[HSE06] ordered InTe0.5Se0.5, 2D slab (remark: doubtful): electron affinity = 3.85 eV